Computed values

Task: estimate the r2SCAN meta-GGA result for the C–C complex (C_O–C_O) in α-alumina (R-3c) (C1-symmetric defect with net charge +1).
Answer: bond length r(C–C) in the defect center 1.328 Å and total spin moment m_spin 1 Bohr magnetons

Task: estimate the r2SCAN meta-GGA result for a C interstitial complexed with a vanadium-on-Si substitution in 4H-silicon carbide (P63mc) (4H host, defect with charge 0 and Cs point-group symmetry).
Answer: bond length r(C–C) in the defect center 1.352 Å and total spin moment m_spin 1 Bohr magnetons